{"compound": "Nb15MoO40F", "space_group": "C2", "method": "r2SCAN meta-GGA", "density [g/cm3]": 4.49, "energy above the convex hull of competing phases [meV per atom]": 16, "E_coh [eV/atom]": 6.64, "measured": "density = 4.52 g/cm³ (X-ray density, X-ray diffraction)"}